[PW6B95-D3(BJ)//ωB97X-D3(BJ)] product complex for the gas-phase abstraction reaction YCl3 + SiCl3 → YCl2 + SiCl4, doublet (remark: not checked against measurements): enthalpy at 298 K relative to the separated reactants = -73.5 kJ/mol
[r2SCAN-D4//ωB97X-D3(BJ)] product-side complex on the gas-phase ligand-exchange pathway from TaHCl4 + AlH3 to TaH2Cl3 + AlH2Cl, singlet (remark: not checked against measurements): enthalpy at 298 K relative to the separated reactants = -157.0 kJ/mol